crystal & system & functional & remark & number of the slab's bonds left broken \\
\hline
adsorbate-free W(100) & one impact of a neutral 25 eV He atom, incident along the normal, on a line that passes 0.35 Å from W 1.5 Å below the top and 1.87 Å from W 3.1 Å below the top, slab at 0 K & r2SCAN molecular dynamics & not checked against measurements; one trajectory, not a mean & 0.00 \\